DFT results

formula  space group  method  formation enthalpy [eV per atom]
ScAlO3  P21/m  MACE-MPA-0 (machine-learned potential)  -3.4
Ir1 Ti3  P4/mmm, tetragonal  GAM  -0.4